{"compound": "freestanding (110)-oriented cubic Fm-3m HfO2 thin film with a thickness of 8 cation layers", "system": "pristine surface", "method": "r²SCAN+rVV10", "remark": "not checked against measurements; the film left that phase as it relaxed, and what it became depends on the search", "mean Bader charge of the cations in cation layer 1, counted inward from the surface and averaged over the two faces [e]": 2.60, "mean Bader charge of the cations in cation layer 2, counted inward from the surface and averaged over the two faces [e]": 2.63, "mean Bader charge of the cations in cation layer 3, counted inward from the surface and averaged over the two faces [e]": 2.64, "mean Bader charge of the cations in cation layer 4, counted inward from the surface and averaged over the two faces [e]": 2.66}
{"compound": "a free-standing (111) film of 6 cation layers cut from monoclinic (P21/c) ZrO2", "system": "bare", "method": "r²SCAN+rVV10", "remark": "not checked against measurements", "mean Bader charge of the cations in cation layer 1, counted inward from the surface and averaged over the two faces [e]": 2.63, "mean Bader charge of the cations in cation layer 2, counted inward from the surface and averaged over the two faces [e]": 2.67, "mean Bader charge of the cations in cation layer 3, counted inward from the surface and averaged over the two faces [e]": 2.67}
{"compound": "free-standing (101) slab of polar orthorhombic (Pca21) Hf0.5Zr0.5O2 with 8 cation layers", "system": "polar axis along c, alternating Hf and Zr planes, 3 H2O adsorbed on each surface and 1 H⁺ transferred from the positive to the negative surface per 37 Å² cell", "method": "r²SCAN+rVV10", "remark": "not checked against measurements", "average Bader charge on the cations of cation plane 1, counting from the surface with positive polarization charge [e]": 2.66, "average Bader charge on the cations of cation plane 2, counting from the surface with positive polarization charge [e]": 2.67, "average Bader charge on the cations of cation plane 3, counting from the surface with positive polarization charge [e]": 2.67, "average Bader charge on the cations of cation plane 4, counting from the surface with positive polarization charge [e]": 2.67, "average Bader charge on the cations of cation plane 5, counting from the surface with positive polarization charge [e]": 2.67, "average Bader charge on the cations of cation plane 6, counting from the surface with positive polarization charge [e]": 2.67}